{"formula": "Al(CH3) adsorbed on an aluminum-terminated γ-TiAl(110) slab", "xc": "RPBE//rev-vdW-DF2", "remark": "the same calculation in rev-vdW-DF2 missed its lab check", "formation energy relative to Al(s), CH4(g) and H2(g) [eV]": -0.04}
{"formula": "clean ruthenium (0001) versus OH-terminated amorphous Ta2O5 (4.7 OH/nm²)", "case": "initial uptake of tricarbonyl(trimethylenemethane)ruthenium after the inhibitor aniline (100 Pa; a layer with a one-molecule gap in each cell wherever it stays), precursor at 10 Pa", "xc": "transition-state theory on r²SCAN+rVV10 (no better than guessing on published processes)", "remark": "this method missed its lab check on sticking probabilities; first steps on ideal surfaces, not a film's selectivity; one patch of a glass that a learned potential made; the limits are for a further step that takes 1 s or no time; the slab has a lower form; this approach missed its lab check on selectivity; uptake on Ru(0001) may be too high; uptake on Ta2O5 may be too low", "lower bound on log10(r_uptake on Ru(0001) / r_uptake on Ta2O5) at 150 °C": 7.5, "lower bound on log10(r_uptake on Ru(0001) / r_uptake on Ta2O5) at 250 °C": 11.3, "lower bound on log10(r_uptake on Ru(0001) / r_uptake on Ta2O5) at 350 °C": 10.4, "upper limit of the log10 uptake-rate ratio Ru(0001)/Ta2O5 at 150 °C": 8.7, "upper limit of the log10 uptake-rate ratio Ru(0001)/Ta2O5 at 250 °C": 13.5, "upper limit of the log10 uptake-rate ratio Ru(0001)/Ta2O5 at 350 °C": 14.2}
{"formula": "gas-phase dissociative electron attachment e⁻ + AlMe3(PH3) → AlMe3⁻ + PH3", "xc": "ωB97M-V//ωB97X-D3(BJ)", "remark": "not checked against measurements", "thermochemical reaction threshold ΔE(0 K) [eV]": 0.56}
{"formula": "gaseous SnH(NHMe2)", "case": "name: (dimethylamine)hydridotin", "xc": "ωB97M-V//ωB97X-D3(BJ)", "remark": "not checked against measurements", "IP_ad [eV]": 5.88}
{"formula": "(101) twin boundary of MnP-structured NiSi", "xc": "DFT-r2SCAN", "remark": "not checked against measurements; a lower structure may exist", "work of separation (W_sep) [J m⁻²]": 3.50}
{"formula": "Al5Mo", "sg": "R-3c", "case": "Mo_Al defect, the 18e Al site", "xc": "PBEsol + defect scattering theory", "remark": "not checked against measurements", "Tr(Δρ0)/(3c) (c → 0) [μΩ cm per at.%]": 98.7}
{"formula": "L12 Al3Sc", "sg": "Pm-3m", "case": "Co on Sc's site", "xc": "DFT-PBEsol", "remark": "not checked against measurements", "strain sensitivity of the defect formation energy under [100] uniaxial tensile stress, signed maximum over orientations [meV/%]": 46}
{"formula": "gas-phase reaction Zr(OMe)4(PMe3) → Zr(OMe)4 + PMe3", "xc": "CCSD(T)//PBE0-D3(BJ)", "remark": "not checked against measurements", "bond-breaking enthalpy at 298 K [kJ mol⁻¹]": 43.9}
{"formula": "amorphous TiO2 with 4.1 OH/nm²", "case": "reaction O-H* + Ru(EtCp)2 → O-Ru(EtCp)* + EtCpH (Ru(EtCp)2 = bis(ethylcyclopentadienyl)ruthenium) at a full inhibitor layer of aniline (bound by aniline + OH* → C6H6N* + H2O; 2.7 per nm²), less one molecule per cell,, 1.46 nm² cell", "xc": "r²SCAN+rVV10", "remark": "not checked against measurements; one patch of a glass that a learned potential made", "adsorbed-product state energy with respect to the isolated reactants [eV]": -0.43}
{"formula": "[ScCl(H2O)7]²⁺(aq)", "case": "square antiprismatic, singlet", "xc": "B3LYP-D4/C-PCM with no outer waters", "O–H distance for the bond involving the most positive hydrogen atom [Å]": 0.971, "zero-point energy [kJ mol⁻¹]": 459.8, "scandium coordination number (CN)": 8}
{"formula": "cleavage of the SbF2–Cl bond in gas-phase SbF2Cl", "xc": "PBE0-D3(BJ)//ωB97X-D3(BJ)", "remark": "not checked against measurements", "bond cleavage energy at 0 K [eV]": 3.61}
{"formula": "α-cristobalite SiO2(101) surface with 4.9 single silanols/nm²", "case": "etch step (*O)3Si(CH3) + H2O(g) → (*O)3Si(OH) + CH4(g) (H2O replacing CH3), 1.63 nm² cell", "xc": "r²SCAN+rVV10", "vacuum-aligned HOMO level of the starting slab [eV]": -7.98, "vacuum-aligned LUMO level of the starting slab [eV]": -1.35, "transition-state shift in the cell's outward dipole moment, referenced to the surface before the step [e Å]": 0.01}
{"formula": "interstitial H in amorphous In-Ga-Zn oxide (In:Ga:Zn = 2:3:1)", "case": "charge +1, as a hydroxyl whose O is bonded to In at 2.23 Å, In at 2.26 Å, In at 2.40 Å, with the next O 1.94 Å from H", "xc": "DFT-r2SCAN", "remark": "a learned potential made the glass; this method's wavenumbers just missed their lab check", "harmonic O–H stretch wavenumber [cm^-1]": 3400, "O-H bond length [Å]": 0.984, "net atomic charge of H from Bader analysis [e]": 0.60}
{"formula": "surface reaction SiI2OCH(CH3)2_ads → CH3CH(CH3)O_ads + SiI2_ads on C54 TiSi2(111), Si termination", "xc": "harmonic transition-state theory on optB88-vdW//rev-vdW-DF2", "remark": "the same calculation in rev-vdW-DF2 missed its lab check on barriers", "log10 kf(200 °C) in s⁻¹": 7.2, "log10 kf(300 °C) in s⁻¹": 8.3, "log10 kf(400 °C) in s⁻¹": 9.0, "log10 of the reverse rate constant in s⁻¹ at 300 °C, per site at unit coverages": 10.7}
{"formula": "wurtzite GaN with Be on 8.33% of the cation sites and Zr on 8.33% of the cation sites", "case": "stress-free, one quasi-random Ga40Be4Zr4N48 cell, single domain", "xc": "r²SCAN+rVV10", "remark": "this method missed its lab check", "d33 [pm/V]": 4.3, "d31 [pm/V]": -2.0, "d15 [pm/V]": -3.3, "clamped-film piezoelectric coefficient d33,f along c [pm/V]": 3.05}
{"formula": "solution-phase reaction Si(OH)2(CH3)(OSiH3) + H2SO4 → Si(OH)2(CH3)(OS(O)2(OH)) + SiH3(OH) (solvent: water)", "case": "undissociated molecules at 1 mol/L in pure water, no explicit solvent", "xc": "PBE0-D3(BJ)/SMD//B3LYP-D4", "remark": "checked against only a few measurements", "change in Gibbs energy on reaction at 25 °C [kJ mol⁻¹]": 9.0}
{"formula": "isolated neutral Cs–Hg atom pair", "case": "lowest electronic state found, relative to the separate atoms", "xc": "scalar-relativistic LDA", "remark": "not checked against measurements", "interaction energy at a separation of 2.6 Å [eV]": 1.246, "interaction energy at a separation of 2.8 Å [eV]": 0.584, "interaction energy at a separation of 3 Å [eV]": 0.188, "interaction energy at a separation of 3.25 Å [eV]": -0.067, "interaction energy at a separation of 3.5 Å [eV]": -0.175, "interaction energy at a separation of 3.75 Å [eV]": -0.208}
{"formula": "diamond cubic Si", "sg": "Fd-3m", "case": "Mg on Si's site, charge 0, C3v but nearly Td symmetry, atom: the defect's Mg, with 4 Si as neighbours", "xc": "PBEsol at r²SCAN's lattice", "highest local vibrational mode (LVM) frequency with only this atom allowed to move (64-site supercell, single-k-point sampling) [cm^-1]": 289}
{"formula": "amorphous In-Ga-Zn oxide (In:Ga:Zn = 1:2:1)", "case": "O atom (bonded to 1 In and 2 Ga at 1.81 to 2.20 Å), defect-free, quenched sample 4", "xc": "DFT-r2SCAN", "remark": "such values missed their lab check; a learned potential made the glass", "C_Q(¹⁷O) [MHz]": -3.81, "EFG asymmetry parameter η": 0.79}
{"formula": "gas-phase reaction GeCl3Br → GeCl3 + Br", "xc": "CCSD(T)//PBE0-D3(BJ)", "bond-breaking enthalpy at 298 K [kJ mol⁻¹]": 315.4}
{"formula": "aqueous equilibrium [Zr(OH)2(H2O)6]²⁺ + Cl⁻ + H⁺ ⇌ [ZrCl(OH)(H2O)6]²⁺ + H2O", "xc": "r²SCAN-D4/SMD//B3LYP-D4 with 12 explicit outer waters", "remark": "not checked against measurements, and ωB97M-V/SMD's mean absolute error on binding constants is 1.8 log units", "decimal logarithm of the equilibrium constant K at 25 °C": -2.5}
{"formula": "amorphous Si3N4 film surface with NH2 and NH site densities of 4.3 and 4.3 nm⁻², respectively", "case": "reaction NH2* + PhSH → SPh* + NH3 (PhSH = benzenethiol), 1.16 nm² cell, gas at 10 Pa", "xc": "transition-state theory on HSE06-D3(BJ)//r²SCAN+rVV10", "remark": "r2SCAN+rVV10 missed its lab check on sticking probabilities; a lower path may exist; its edge-sharing tetrahedra may be unusually reactive; one patch of a glass that a learned potential made; the slab has a lower form", "log10 of net reaction events per site per second at 150 °C, disregarding competing reactions": -3.2, "log10 of net reaction events per site per second at 250 °C, disregarding competing reactions": -2.8, "log10 of net reaction events per site per second at 350 °C, disregarding competing reactions": -2.5, "log10 of net reaction events per site per second at 450 °C, disregarding competing reactions": -2.3}
{"formula": "gas-phase dissociative ionization e⁻ + SiMe2(SiMe3) → SiMe2⁺ + SiMe3 + 2 e⁻", "xc": "CCSD(T)//ωB97X-D3(BJ)", "remark": "not checked against measurements", "thermochemical reaction threshold ΔE(0 K) [eV]": 10.20}
{"formula": "isolated neutral N–Pd atom pair", "case": "lowest electronic state found, head-on collision, by centre-of-mass energy", "xc": "scalar-relativistic LDA", "remark": "not checked against measurements", "classical turning point at 1 eV [Å]": 1.350, "classical turning point at 3 eV [Å]": 1.298, "classical turning point at 10 eV [Å]": 1.182, "classical turning point at 30 eV [Å]": 1.020, "classical turning point at 100 eV [Å]": 0.813, "classical turning point at 300 eV [Å]": 0.630}
{"formula": "perovskite SrTiO3 with 1 Ti replaced by In and 1 O by F in a supercell of 4 formula units", "case": "lowest arrangement found, stress-free, space group P1", "xc": "DD-PBE0 on r²SCAN+rVV10 geometries", "remark": "not checked against measurements", "computed Eg [eV]": 3.91}
{"formula": "A15 Ta3Sn", "case": "r2SCAN structure", "xc": "DFT-r2SCAN", "Sharvin conductance per unit area through the (001) plane [×10¹⁵ S/m²]": 0.655, "Sharvin conductance per unit area through the (110) plane [×10¹⁵ S/m²]": 0.696, "Sharvin conductance per unit area through the (111) plane [×10¹⁵ S/m²]": 0.704}
{"formula": "ε-Ti2N", "sg": "P42/mnm", "xc": "DFT-PBEsol", "remark": "not checked against measurements", "a-axis Drude plasma energy squared [eV²]": 10.3, "(ħω_p,c)² [eV²]": 25.7}
{"formula": "Cd", "sg": "P63/mmc", "case": "I3 (T2) stacking fault on (0001)", "xc": "LDA on r²SCAN geometries", "remark": "not checked against measurements", "fault energy per unit area [mJ/m²]": 62.8}
{"formula": "otherwise hydrogen-covered (0001) face of 4H-SiC with bilayer steps", "case": "reaction N2(g) → N2* (addition to dangling bonds; one N atom bonds to each site) at an atom of a step's edge and the lower terrace's nearest (bare C and bare Si), 2.62 nm² cell", "xc": "rev-vdW-DF2//r²SCAN+rVV10", "remark": "not checked against measurements", "energy of the product relative to the separated reactants [eV]": -0.64}
{"formula": "gas-phase dissociation MoMeF4⁺ → MoF4⁺ + CH3", "xc": "ωB97M-V//ωB97X-D3(BJ)", "remark": "not checked against measurements; a ground state's spin is unsure", "D(0 K) [eV]": 1.99}
{"formula": "gaseous PdOBr", "case": "name: bromooxopalladium", "xc": "PBE0-D3(BJ)//ωB97X-D3(BJ)", "remark": "not checked against measurements; a ground state's spin is unsure", "IP_ad [eV]": 10.03}
{"formula": "nonpolar layered hexagonal Al0.67Sc0.33N with its layers held flat and magnesium substituting for 8.33% of the cations and oxygen for 8.33% of the anions", "case": "stress-free, one quasi-random Al28Sc16Mg4N44O4 cell", "xc": "HSE06 on r²SCAN+rVV10 geometries", "remark": "not checked against measurements", "VBM relative to wurtzite, aligned at the anions [eV]": 1.05, "CBM offset from the wurtzite phase with alignment at the anions [eV]": -0.37}